Formula  Space group  Case  Theory  Remark  Result
Sc₃Zr₂TiCo₆  Cmmm, #65  -2.4% biaxial strain in the (001) plane  DFT-r2SCAN  doubtful  volume 15 A^3/atom
Mg₃Zn₂Te₅  I4̄m2, #119  on the lattice of Cd3Zn2Te5  AK13  -  calculated E_gap 2.8 eV
SrCaGa₂  Amm2, #38  -  DFT-PBEsol  -  ν_VRH 0.233; polycrystalline longitudinal elastic wave velocity v_l 3.930 km s⁻¹; isotropic aggregate V_S 2.319 km s⁻¹; Debye temperature from elastic constants 254.3 K
TaMo₃N₄  P3̄m1, #164  -  DFT (LDA)  -  mean density of states in a window of roughly ±0.2 eV centred on E_F 0.356 states/eV per atom